Computed values

| Crystal | Symmetry | Functional | ΔE$_f$ [eV atom⁻¹] |
|---|---|---|---|
| Cs2Mg2W3O12 | P213 | r²SCAN+rVV10 | -2.58 |
| cesium hexachlorohafnate (Cs$_2$HfCl$_6$) | Fm$\bar{3}$m | DFT-r2SCAN | -2.34 |
| LaTc$_2$B$_2$ | Fddd | DFT-r2SCAN | -0.32 |
| CdAl2S4 | P21 | DFT-r2SCAN | -1.11 |
| SnGeO2 | P-1 | vdW-DF3-opt2 | -1.37 |
| SmCoGe$_2$ | Cmcm | DFT-r2SCAN | -0.64 |
| ScGa$_2$ | P6/mmm | DFT-r2SCAN | -0.61 |
| UAsTe | P4/nmm | DFT-r2SCAN | -1.01 |
| HfIrPt | Pnma | DFT-r2SCAN | -0.98 |
| Hf$_5$Pt$_4$Bi | Pmmn | r²SCAN+rVV10 | -0.98 |
| Pb$_2$CdCl$_2$F$_4$ | I4/mmm | r²SCAN+rVV10 | -2.23 |
| RaBaPt2Si2 | P21 | DFT-r2SCAN | -1.01 |